ωB97M-V//ωB97X-D3(BJ) run on the gas-phase ligand exchange Cu(iPr-amd) + SiH2Cl2 → CuCl + SiH2ClN(C(CH3)(NCH(CH3)2))(CH(CH3)2), iPr-amd: N,N'-diisopropylacetamidinate (remark: not checked against measurements) finished: ΔGr at 1 bar and 400 °C = -40.3 kJ mol⁻¹